DFT results

* TiN(111), with a full layer of O in the places of the next N, and H on one O in three, reaction CoCp(CO)2 → Co(C5H5)(CO)* + CO (CoCp(CO)2 = dicarbonyl(cyclopentadienyl)cobalt), 0.93 nm² cell: r²SCAN+rVV10 (remark: a structure isn't fully relaxed) Bader atomic charge of the O atom taking part in the reaction, at the transition state -1.27 e, Bader atomic charge of the Co atom taking part in the reaction, at the transition state 0.80 e, Bader atomic charge of the C atom taking part in the reaction, at the transition state 1.00 e